formula & symmetry & system & functional & remark & result \\
\hline
monoclinic WPt₃S₈ & C2/m & - & hybrid DFT (HSE06) & - & calculated E_gap 0.0 eV \\
tetragonal Ba₄Zn₆TlCdSn₈ & I4̄2m & - & r²SCAN+SOC & doubtful: it includes the strain energy of another functional's geometry & ΔE_f -0.4 eV atom⁻¹ \\
cubic ZrCoPtAl & F4̄3m & constrained to the TiCoPtAl lattice & DFT (PBEsol) & - & DOS near E_F (about ±0.2 eV) 0.829 states/eV per atom; avg. Fermi velocity v_F 3.146 10⁵ m/s; spin polarization near the Fermi level -20.23 %; largest on-site spin moment 0.601 μ_B \\
trigonal In₃BN₃Sb & P3m1 & - & rev-vdW-DF2 & - & ΔE_f 0.2 eV atom⁻¹ \\
hexagonal Rb₂AgCuTe₂ & P6̄m2 & constrained to the K₂AgCuTe₂ lattice & hybrid DFT (HSE06) & - & calculated minimum direct energy gap 1.451 eV; directionally averaged hole effective mass (harmonic mean) 0.231 m₀ \\
trigonal BaMoWO₆ & P3̄1m & - & MVS & doubtful: a missing or small moment may come from starting with too little spin, or none & spin polarization near the Fermi level 38.17 % \\
Mg2Hg4Se4TeS & Cm & - & DFT (PBEsol) & - & calculated E_gap 0.0 eV \\
tetragonal Sr₄Zr₃HfO₁₂ & P4/mmm & at 2 GPa & DFT (r2SCAN) & - & electron band mass 0.52 m₀ \\
cubic MgTe & Fm3̄m & -0.5% uniaxial deformation along [001] & CHGNet 0.3.0 (machine-learned potential) & - & total energy per atom referenced to zero strain 0.071 meV per atom; uniaxial normal stress (compression negative) -0.164 GPa \\
trigonal Hf₂W₇ & P3̄m1 & - & DFT (PBEsol) & - & DOS near E_F (about ±0.2 eV) 0.667 states/eV per atom \\
trigonal Hf₃ZrO₂Te₂ & P3m1 & - & DFT (r2SCAN) & - & ΔE_f -1.3 eV atom⁻¹ \\
tetragonal Ca₂TiGeO₆ & I4/m & - & evGW@r²SCAN & - & calculated E_gap 6.2 eV \\